DFT results

| Crystal | System | Theory | Remark | Substitution energy [eV] |
|---|---|---|---|---|
| Mo | Si on a lattice site (Si_{Mo}), 1 of 32 replaced | LDA | doubtful: it includes the strain energy of another functional's geometry | -0.73 |